First-principles data

r2SCAN+rVV10 on rescaled rev-vdW-DF2 geometries predicts that an interstitial O atom beneath the Ru(10-10) surface (10 O* per cell, areal density 14.4 nm⁻², weakest-binding one moved to its minimum-energy site in the first 2.15 Å under the surface, other O* staying adsorbed) (remark: the same calculation in rev-vdW-DF2 missed its lab check on pure metals; reference state: metastable, as a structure with a displaced host atom lies lower) has an energy relative to O on the surface of 0.00 eV.